First-principles data

The reaction C6H4N3* + H2O → benzotriazole + OH* at a full inhibitor layer of benzotriazole (bound by benzotriazole → C6H4N3* + ½ H2; 4.7 per nm²) on bare Cu(111) (1.48 nm² cell, gas at 10 Pa) was studied in transition-state theory on optB88-vdW//r²SCAN+rVV10 (remark: r2SCAN+rVV10 missed its lab check on layers' densities and losses), where its log10 of the probability of reaction per gas-surface collision at 250 °C equals -7.5. Within transition-state theory on optB88-vdW//r²SCAN+rVV10, the reaction [C6H6N]* + Mo(PhEt)2 → [C6H6N]Mo(PhEt)* + PhEt (Mo(PhEt)2 = bis(ethylbenzene)molybdenum) at a full inhibitor layer of aniline (bound by aniline → C6H6N* + ½ H2; 4.5 per nm²), less one molecule per cell, on clean TiN(100) surface (1.78 nm² periodic slab, gas held at 10 Pa) (remark: not checked against measurements; a structure isn't fully relaxed; no saddle was found; the products lie above the transition state; with estimated vibrations) is found to have a log10 of the probability of reaction per gas-surface collision at 250 °C of -13.0. Within transition-state theory on r²SCAN+rVV10, the reaction Mo(C6H6)2 → C12H11Mo* + H* (by C-H scission) at a full inhibitor layer of butanethiol (bound by BuSH → C4H9S* + ½ H2; 5.9 per nm²), less one molecule per cell, on bare Mo(110) (1.54 nm² cell, gas at 10 Pa) (remark: not checked against measurements; a spectator ligand has slipped on or left its metal; a structure isn't fully relaxed; with estimated vibrations) is found to have a log10 of the probability of reaction per gas-surface collision at 250 °C of -27.8. The reaction Hf(NO3)4 → HfN4O12* (with its ring open) at a full inhibitor layer of aniline (bound by aniline → C6H6N* + ½ H2; 2.0 per nm²), less one molecule per cell, on clean W(110) surface (1.48 nm² periodic slab, gas held at 10 Pa) was studied in transition-state theory on rev-vdW-DF2//r²SCAN+rVV10 (remark: not checked against measurements; an upper limit; with estimated vibrations), where its log10 of the probability of reaction per gas-surface collision at 250 °C equals 0.0. The reaction MoO2Cl2 → MoO2Cl* + Cl* on bare Ru(0001) (1.01 nm² cell, gas at 10 Pa) was studied in transition-state theory on rev-vdW-DF2//r²SCAN+rVV10 (remark: this method missed its lab check on sticking probabilities; an upper limit; no saddle was found), where its log10 of the probability of reaction per gas-surface collision at 250 °C equals 0.0. Within transition-state theory with Eckart tunneling on ωB97M-V//ωB97X-D3(BJ), the gas-phase reaction WCl5 + Si(OH)(OSiH3)3 → W(OH)Cl4 + SiCl(OSiH3)3 (second reactant: a molecular model of a lone silanol; surface modeled: silica) (remark: not checked against measurements; strong spin-orbit coupling is left out) is found to have a log10 P_rxn (per collision, T = 100 °C, high-pressure limit) of -11.5, a log10 P_rxn (per collision, T = 200 °C, high-pressure limit) of -10.7, a log10 P_rxn (per collision, T = 300 °C, high-pressure limit) of -10.2 and a log10 P_rxn (per collision, T = 400 °C, high-pressure limit) of -9.8. Within transition-state theory on HSE06-D3(BJ)//r²SCAN+rVV10, the reaction O-H* + MoOCl4 → O-MoOCl3* + HCl at a full inhibitor layer of acetylacetone (enol) (bound by Hacac + OH* → C5H7O2* + H2O; 3.6 per nm²) on amorphous Al2O3 surface bearing 7.2 OH groups per nm² (1.11 nm² periodic slab, gas held at 10 Pa) (remark: not checked against measurements; from a constrained structure, not a true saddle; one patch of a glass that a learned potential made; the slab has a lower form; with estimated vibrations) is found to have a log10 of the probability of reaction per gas-surface collision at 400 °C of -13.2. Within transition-state theory with Eckart tunneling on ωB97M-V//ωB97X-D3(BJ), gas-phase NH3 activation by Ru(CO)4 through oxidative addition to yield RuH(NH2)(CO)4 (remark: this method missed its lab check on rates; may be far slower at low pressure) is found to have a log10 P_rxn (per collision, T = 100 °C, high-pressure limit) of -14.5, a log10 P_rxn (per collision, T = 200 °C, high-pressure limit) of -12.5, a log10 P_rxn (per collision, T = 300 °C, high-pressure limit) of -11.0 and a log10 P_rxn (per collision, T = 400 °C, high-pressure limit) of -10.0. The reaction O-H* + SiMe2(nOct)(NMe2) → O-SiMe2(nOct)* + HNMe2 (SiMe2(nOct)(NMe2) = (dimethylamino)dimethyl(octyl)silane) on amorphous SiO2 with 4.1 OH per nm² (2.90 nm² cell, gas at 10 Pa) was studied in transition-state theory on optB88-vdW//r²SCAN+rVV10 (remark: r2SCAN+rVV10 missed its lab check on sticking probabilities; a lower path may exist; no saddle was found; one patch of a glass that a learned potential made; the slab has a lower form), where its log10 of the probability of reaction per gas-surface collision at 250 °C equals -0.2. Within transition-state theory with Eckart tunneling on ωB97M-V//ωB97X-D3(BJ), the abstraction reaction SiH(CH3)3 + H → SiH(CH2)(CH3)2 + H2 in the gas phase is found to have a log10 P_rxn (per collision, T = 100 °C, high-pressure limit) of -6.9, a log10 P_rxn (per collision, T = 200 °C, high-pressure limit) of -5.9, a log10 P_rxn (per collision, T = 300 °C, high-pressure limit) of -5.2 and a log10 P_rxn (per collision, T = 400 °C, high-pressure limit) of -4.7. the gas-phase reaction HfCl4 + Si(NH2)3 → HfCl3 + SiCl(NH2)3 (second reactant: a molecular model of a K centre, which is a threefold Si with an unpaired electron; surface modeled: silicon nitride) was studied in transition-state theory with Eckart tunneling on ωB97M-V//ωB97X-D3(BJ) (remark: not checked against measurements; in ωB97M-V at 300 °C it's limited by collisions, so only an upper bound; the pair has a much lower bound form, so the molecule may stay on the site instead; another of the model's groups binds in the highest saddle, which may lie too low; overstated, as the saddle lies below the reactants; the pair may be trapped as a complex; strong spin-orbit coupling is left out), where its log10 P_rxn (per collision, T = 100 °C, high-pressure limit) equals 0.0, its log10 P_rxn (per collision, T = 200 °C, high-pressure limit) equals 0.0, its log10 P_rxn (per collision, T = 300 °C, high-pressure limit) equals -0.3 and its log10 P_rxn (per collision, T = 400 °C, high-pressure limit) equals -0.9. the gas-phase reaction HfI4 + Si(OCH3)(OSiH3)3 → Hf(CH3O)I3 + SiI(OSiH3)3 (second reactant: a molecular model of a methoxy group; surface modeled: silica) was studied in transition-state theory with Eckart tunneling on ωB97M-V//ωB97X-D3(BJ) (remark: not checked against measurements; another of the model's groups binds in the highest saddle, which may lie too low; overstated, as the saddle lies below the reactants), where its log10 P_rxn (per collision, T = 100 °C, high-pressure limit) equals -8.6, its log10 P_rxn (per collision, T = 200 °C, high-pressure limit) equals -8.5, its log10 P_rxn (per collision, T = 300 °C, high-pressure limit) equals -8.4 and its log10 P_rxn (per collision, T = 400 °C, high-pressure limit) equals -8.2.